Simulation summary

compound	space group	case	theory	remark	result
Nb4WSi3	I4/mcm	-	PBEsol	-	bulk modulus 222 GPa
hcp Fe	P63/mmc	-	r2SCAN+rVV10	-	density of states within about 0.4 eV of the Fermi level 1.217 states/eV per atom
HgGa2Po4	I-42m	Al replacing Ga, 1 of 10 replaced	B3PW91	doubtful: the k-mesh, or the interpolation on it, may be too coarse	computed widest gap near the Fermi level 0.604 eV; computed gap between filled and empty levels 0.604 eV
CaMg4Au2 (001)	P42/mnm	slab thickness = 6.7 Å	vdW-DF-cx	doubtful	density of states within about 0.2 eV of the Fermi level 0.514 states/eV per atom
ZrAuGa (11-20)	P-6m2	slab thickness = 4.3 Å	r²SCAN	-	mean distance to the nearest neighbour 2.752 Å; distance between the film's outermost nuclei 2.641 Å; shortest distance between two atoms 2.702 Å
Ga5SiP2As3Sb	P1	two solute atoms near each other	PBEsol	-	interaction energy of the pair (negative for attraction) -0.064 eV
La2Sc2BiSb	I4mm	-	AM05	-	elastic constant C33 115.7 GPa; elastic constant C44 24.80 GPa; Poisson's ratio (Hill average) 0.287; longitudinal speed of sound in a polycrystal 3.942 km/s; transverse speed of sound in a polycrystal 2.153 km/s; elastic Debye temperature 233.5 K
Pd3NiGe4	Pm	As replacing Ge (next to 2 Ge, 2 Ni and 4 Pd), 1 of 16 replaced	rev-vdW-DF2	doubtful: it includes the strain energy of another functional's geometry	substitution energy 0.29 eV